Calculated properties

According to PBE0-D3(BJ)//ωB97X-D3(BJ), the gas-phase dissociative ionization e⁻ + C5F12 → n-C3F7⁺ + C2F5 + 2 e⁻ (parent molecule: perfluoropentane) has a thermochemical threshold energy at 0 K of 12.53 eV.

At the DFT (PBEsol) level, Hf₀.₅Zr₀.₅O₂ (polar orthorhombic, Pca2_1) co-doped with Gd on 6.25% and Ga on 6.25% of cation sites, with charge-compensating vacancies on 3.12% of the O sublattice (zero stress, one Hf₁₄Zr₁₄Gd₂Ga₂O₆₂ special quasirandom structure (SQS)) (remark: not checked against measurements) shows a lattice constant a of 5.235 Å, a lattice constant b of 5.062 Å and a lattice constant c of 5.074 Å.

According to RPBE//rev-vdW-DF2, the reaction CCHCHCHC* → CCHCHCC* + H* on Al/Ni-terminated NiAl(110) precovered with 8.5 O per nm² (0.94 nm² cell) (remark: the surface itself rearranges; the layer rearranges into a higher form than its reference, and a lower one may exist) has an energy of the transition state less that on the clean surface, both relative to the gas of 1.12 eV.

According to harmonic transition-state theory on optB88-vdW//rev-vdW-DF2, the reaction dmpd* + O* → CH3C(CH)CHC(CH2)CH3* + OH* on Ru(0001) (dmpd: 2,4-dimethylpentadienyl) (remark: the same calculation in rev-vdW-DF2 missed its lab check on barriers) has a log10 of the forward rate constant in s⁻¹ (200 °C, per site at unit coverages) of -1.6, a log10 of the forward rate constant in s⁻¹ (300 °C, per site at unit coverages) of 1.0, a log10 of the forward rate constant in s⁻¹ (400 °C, per site at unit coverages) of 2.8 and a log10 of the backward rate constant in s⁻¹ (300 °C, per site at unit coverages) of 3.4.

At the r²SCAN+rVV10 level, a Cl atom (in a molecule with no bond to the surface; bonded to 2 F) of intact adsorbed ClF3 on a-Al₂O₃ with F coverage of 7.2 nm⁻² (θ = 0.90 nm⁻²) (remark: one small patch, and a learned potential made the glass; the surface is metastable, as it has a lower form; partly dissociated, with a bond stretched by over 18%; a bond of the surface opens) shows a shortest bond length Cl-F of 1.61 Å, a longest bond length Cl-F of 1.62 Å and a height above the adsorbate-free surface's top heavy atom of 0.7 Å.

At the r²SCAN+rVV10//rev-vdW-DF2 level, the (100) face of cubic Al₃Sc in Pm3̄m (outer planes as cut: AlSc/Al2/AlSc/Al2 at depths of 0.0/2.0/4.1/6.1 Å) (remark: not checked against measurements) shows a surface energy (at mid-range chemical potentials) of 1.58 J/m².

At the r²SCAN+rVV10 level, the reaction SiH2(NEt2)2 → C8H21N2Si* + H* (by C-H scission; SiH2(NEt2)2 = bis(diethylamino)silane) at a full inhibitor layer of (dimethylamino)trimethylsilane (bound by SiMe3(NMe2) → SiC5H14N* + ½ H2; 2.0 per nm²) on bare Mo(110) surface (A = 1.54 nm² per cell) (remark: the inhibitors move aside, over an unknown barrier) shows a reacting C-H distance at the transition state of 1.52 Å, a reacting H-Mo distance at the transition state of 1.82 Å and a reacting C-Mo distance at the transition state of 2.40 Å.

At the rev-vdW-DF2//r²SCAN+rVV10 level, the reaction H* + H* → H2(g) (recombinative desorption) at neighbouring atoms of two dimers in one row (Ge-H and Ge-H) on H-terminated Si₀.₅Ge₀.₅(001)-(2×1), pseudomorphically strained to Si (−2.0%) (A = 2.36 nm² per surface cell) (remark: not checked against measurements; one random arrangement of the alloy) shows a reaction energy (to the separated products) of 1.56 eV.